Q: What does r²SCANh give for GaNa3GeO5 (Pna21)?
A: The calculated band gap is 4.3 eV.

Q: What does DFT-HSE06 give for lithium calcium germanate (Li2CaGeO4) (I-42m)?
A: The calculated least direct gap is 6.22 eV, the density is 3.63 g/cm³ and the energy above competing phases is -5 meV/atom.

Q: What does DFT-r2SCAN give for AgTlTe (Pnma)?
A: The formation energy is -0.3 eV/atom.
Measurements on AgTlTe (Pnma) find a formation enthalpy of -63.6 kJ/mol, or -0.22 eV/atom (298 K, EMF).

Q: What does DD-r²SCANH with spin-orbit coupling give for LuAsO3 (R-3)?
A: The calculated band gap is 5.7 eV.

Task: estimate the DFT-PBEsol result for MgPtC2N2 (C2/c).
Answer: net magnetic moment 0.0 μB/atom

Q: What does DFT-r2SCAN give for CdAuPd6 (P-6m2)?
A: The net magnetic moment is 0.1 μB/atom.

Task: estimate the DFT-r2SCAN result for K2PtP4 (C2/m).
Answer: density 3.99 g/cm³, cohesive energy 3.51 eV/atom and states at Fermi level 0.05 per eV per atom

Q: What does DFT-PBE give for ZrCuGa (P63mc)?
A: The formation energy is -0.5 eV/atom.

Task: estimate the DFT-r2SCAN result for corundum-type vanadium(III) oxide.
Answer: density 5.02 g/cm³, cohesive energy 6.22 eV/atom and states at Fermi level 0.369 per eV per atom
Measurements on V2O3 (R-3c) find a density of 4.87 g/cm³ (corundum, given as specific gravity) and a cohesive energy of 6.21 eV per atom (heats of formation).

Task: estimate the DFT-PBE result for Zr2MnNaF11 (C2/m).
Answer: net magnetic moment 0.0 μB/atom

Task: estimate the DFT-PBE result for CuHfMg (P4/nmm).
Answer: net magnetic moment 0.0 μB/atom

Task: estimate the DFT-r2SCAN result for BiAuCs6F (F-43m).
Answer: volume 49 Å³/atom